a-InGaZnO₄ (low density, 5.53 g/cc), Ga atom (bonded to 5 O; 3.85 Å from the defect) at interstitial H (charge +1; as a hydroxyl; nearest metals Ga at 2.4 Å, In at 2.7 Å, Ga at 2.8 Å, Zn at 2.9 Å and In at 3.5 Å) | HSE06 on r2SCAN geometries (remark: such values missed their lab check; a learned potential made the glass) | ⁷¹Ga quadrupolar coupling constant C_Q: 9.2 MHz